DFT results

We ran r2SCAN+rVV10 on a Hf atom (bonded to 2 H and 8 C, and to 3 Mo of the surface) of intact adsorbed HfCp2Me2 on adsorbate-free Mo(110) (areal coverage of 0.89 per square nanometer) (remark: partly dissociated, with a bond stretched by over 18%; at best metastable, as a reacted form is lower) and found that its vertical distance above the highest heavy atom of the adsorbate-free surface is 2.4 Å.
We ran r2SCAN+rVV10 on a C atom (in C5HF6O2; bonded to 3 F and C; C-F 1.34 to 1.35 Å, C-C 1.55 Å) of reacted hexafluoroacetylacetone (enol) (split into C5HF6O2 (on Hf) and H (on O)) on clean m-HfO2(-111) (areal coverage of 0.76 per square nanometer) (remark: other products may be lower) and found that its vertical distance above the highest heavy atom of the adsorbate-free surface is 2.6 Å.
We ran r2SCAN+rVV10 on an F atom (in C4F5; bonded to C; F-C 1.36 Å; one of 4 alike) of reacted hexafluorobutadiene (split into C5H3F5 (with CH3 from the slab, with no bond to the surface) and F (on Si)) on amorphous SiO2 with 4.1 Si-CH3 groups/nm² (areal coverage of 0.69 per square nanometer) (remark: one small patch, and a learned potential made the glass; other products may be lower) and found that its vertical distance above the highest heavy atom of the adsorbate-free surface is -1.5 Å.
We ran r2SCAN+rVV10 on an F atom (bonded to W, and to Al of the surface; F-W 2.22 Å, F-surface Al 1.75 Å) of intact adsorbed WF6 on pristine α-Al2O3(0001) (areal coverage of 0.73 per square nanometer) (remark: partly dissociated, with a bond stretched by over 18%; at best metastable, as a reacted form is lower; a bond of the surface opens) and found that its vertical distance above the highest heavy atom of the adsorbate-free surface is 2.3 Å.
We ran r2SCAN+rVV10 on a C atom (bonded to 3 C and Ru; C-C 1.45 to 1.51 Å, C-Ru 2.29 Å) of intact adsorbed Ru(EtCp)2 on adsorbate-free Rh(111) (areal coverage of 1.01 per square nanometer) (remark: partly dissociated, with a bond stretched by over 18%) and found that its vertical distance above the highest heavy atom of the adsorbate-free surface is 3.0 Å.
When a C atom (bonded to N and 2 C; C-N 1.37 Å, C-C 1.41 to 1.45 Å) of intact adsorbed benzotriazole on clean RuAl(110) (areal coverage of 1.00 per square nanometer) is calculated with r2SCAN+rVV10, the vertical distance above the highest heavy atom of the adsorbate-free surface is 2.2 Å.
We ran r2SCAN+rVV10 on an N atom (bonded to 2 C and Zr; N-C 1.37 to 1.45 Å, N-Zr 2.15 Å; one of 2 alike) of intact adsorbed ZrCp(NMe2)3 on Ir(111), with a quarter layer of O in fcc hollows (2×2) (coverage 0.98 per nm²) and found that its vertical distance above the highest heavy atom of the adsorbate-free surface is 2.1 Å.
When an N atom (in C6H18HfN3; bonded to 2 C and Hf; N-C 1.45 Å, N-Hf 2.02 Å) of the adsorbed product of the step N-H* + Hf(NMe2)4 → N-Hf(NMe2)3* + HNMe2 on amorphous Si3N4 with areal densities of 4.3 × 10¹⁴ NH2/cm² and 4.3 × 10¹⁴ NH/cm² (areal coverage of 0.86 per square nanometer) is calculated with r2SCAN+rVV10 (remark: one small patch, and a learned potential made the glass; the surface is metastable, as it has a lower form; the product may have lower forms), the vertical distance above the highest heavy atom of the adsorbate-free surface is 0.9 Å.